Within HSE06, the C_{Ge} defect (next to 2 Ge and 2 Si) in Ge4Si5Sn3 (space group Pm) (1 of 8 replaced) is found to have a substitution energy E_sub of 3.2 eV.

The Y_{Ca} defect (next to 4 Ca and 12 Pd) in ordered Ba0.25Ca0.75Pd2 (space group P3m1) (1 of 9 replaced) was studied in PBEsol, where its substitution energy E_sub equals -0.4 eV.

Within r²SCAN, the Pb_{Si} defect (site 6 of 9) in ordered Ge2.5Si4.5C (space group Cm) (1 of 27 replaced) is found to have a substitution energy E_sub of 1.7 eV.

The Se_{Pb} defect in alpha-O2Pb (space group Pbcn) (1 of 8 replaced) was studied in r²SCAN, where its substitution energy E_sub equals 1.9 eV.

The Ga_{W} defect in MoNbS8W2 (space group Imm2) (1 of 4 replaced) was studied in HSE06+D3(BJ) (remark: doubtful: it includes the strain energy of another functional's geometry), where its substitution energy E_sub equals 4.9 eV.

Within PBEsol, the Se_{As} defect in chalcopyrite As2BeGe (1 of 20 replaced) is found to have a substitution energy E_sub of 0.4 eV.

The Ni_{V} defect in NV (space group I41md) (1 of 18 replaced) was studied in r2SCAN+rVV10, where its substitution energy E_sub equals 4.5 eV.

Within SevenNet-0 (machine-learned potential), Cd-site vanadium (site 3 of 4) in Cd4Hg3Te7 (space group C2) (1 of 8 replaced) is found to have a substitution energy E_sub of 0.9 eV.

Within HSE06, the Br_{Se} defect in Se (space group Pm-3m) (1 of 32 replaced) is found to have a substitution energy E_sub of 0.3 eV.

Within HSE06, the Hf_{Sc} defect in As5ScY4 (space group I4/m) (1 of 4 replaced) is found to have a substitution energy E_sub of 0.6 eV.

The Ir_{Ru} defect in Al4CoNi2Ru (space group P4/mmm) (1 of 4 replaced) was studied in SevenNet-0 (machine-learned potential), where its substitution energy E_sub equals -0.3 eV.

Within LDA, the K_{Ba} defect (5-fold site) in Al6Ba5 (space group P-6m2) (1 of 15 replaced) (remark: doubtful: it includes the strain energy of another functional's geometry) is found to have a substitution energy E_sub of 1.0 eV.

Within HSE06, the La_{Ba} defect in B2BaMgO5 (space group C2) (1 of 6 replaced) (remark: doubtful: it includes the strain energy of another functional's geometry) is found to have a substitution energy E_sub of 1.8 eV.

The P_{S} defect (6-fold site) in Ca3S8Sc3Zn (space group R-3m) (1 of 16 replaced) was studied in PBEsol, where its substitution energy E_sub equals 1.4 eV.

The I_{Te} defect (site 2 of 5) in ordered PtS0.75Te1.25 (space group P3m1) (1 of 20 replaced) was studied in PET-OMat-S (machine-learned potential) (remark: doubtful: it includes the strain energy of another functional's geometry), where its substitution energy E_sub equals 0.8 eV.

The Ba_{Sr} defect in AlO6RuSr2 (space group Fm-3m) (1 of 8 replaced) was studied in PET-OMat-S (machine-learned potential) (remark: not the ground state), where its substitution energy E_sub equals 0.6 eV.

W substituting for Re in K4Re2OCl10 (space group Fmmm) (1 in 4) was studied in r²SCAN (remark: not the ground state; doubtful: the cells may be in different spin or electronic states, so their differences needn't come from the stated change), where its substitution energy E_sub equals -1.5 eV.

The W_{Sc} defect in N4Sc4Ti (space group I4/m) (1 of 16 replaced) was studied in PBEsol, where its substitution energy E_sub equals 2.4 eV.

The Al_{Ga} defect (site 2 of 5) in Ga7PdY2 (space group P-4m2) (1 of 28 replaced) was studied in HSE06, where its substitution energy E_sub equals 0.0 eV.

Within OFR2, the Bi_{Si} defect in α-FeSi2 (1 of 16 replaced) (remark: doubtful: it includes the strain energy of another functional's geometry) is found to have a substitution energy E_sub of 3.5 eV.

Cl substituting for O in antiperovskite Rb3AuO (space group Pm-3m) (1 in 7) was studied in r²SCAN, where its substitution energy E_sub equals -1.1 eV.

The Pt_{Au} defect (14-fold site) in Au3CuMg4 (space group R-3m) (1 of 12 replaced) was studied in WC (remark: doubtful: it includes the strain energy of another functional's geometry), where its substitution energy E_sub equals -0.5 eV.

Within r²SCAN, Ag substituting for Mg in Mg2Ni3As (space group P63/mmc) (1 in 12) is found to have a substitution energy E_sub of 1.0 eV.

Within PBEsol, the Au_{Ru} defect in RuTa2 (space group P-3m1) (1 of 12 replaced) is found to have a substitution energy E_sub of 1.6 eV.